Computed values

Formula & System & Functional & Remark & Shortest nonbonded distance from adsorbate H to surface Hf [Å] \\
\hline
SiMe4 adsorbed on amorphous HfO2 with 6.7 OH per nm² & coverage 0.84 per nm², intact & r²SCAN+rVV10 & one small patch, and a learned potential made the glass & 3.11 \\